First-principles data

- tantalum-doped R3m InGaZnO<sub>4</sub> with a dopant concentration of 3.1×10²¹ cm⁻³ (25% of the indium sites), non-SOC calculation, crystal with distinct Ga and Zn layers, ordered array of charge-neutral dopants, undoped lattice constants from r2SCAN: TASK on r²SCAN geometries (remark: not checked against measurements; dopant states pin the Fermi level, so the carrier count is an estimate) mean energy of the second-lowest majority-spin Ta d level in the conduction band (above the valence band edge) 4.47 eV, bottom of the second-lowest majority-spin Ta d level in the conduction band (above the valence band edge) 4.07 eV, top of the second-lowest majority-spin Ta d level in the conduction band (above the valence band edge) 4.87 eV, filling of the second-lowest majority-spin Ta d level in the conduction band 12 %, share on Ta of the second-lowest majority-spin Ta d level in the conduction band 65 %
- monoclinic β-Ga<sub>2</sub>O<sub>3</sub> (C2/m) with 8.33% of the Ga atoms replaced by Ta (3.2×10²¹ cm⁻³), neutral dopants periodically arranged on sites with 6-fold oxygen coordination, undoped lattice constants from r2SCAN, SOC omitted: LAK on r²SCAN geometries (remark: not checked against measurements; dopant states pin the Fermi level, so the carrier count is an estimate) mean energy of the second-lowest majority-spin Ta d level in the conduction band (above the valence band edge) 5.10 eV, bottom of the second-lowest majority-spin Ta d level in the conduction band (above the valence band edge) 4.72 eV, top of the second-lowest majority-spin Ta d level in the conduction band (above the valence band edge) 5.48 eV, filling of the second-lowest majority-spin Ta d level in the conduction band 23 %, share on Ta of the second-lowest majority-spin Ta d level in the conduction band 70 %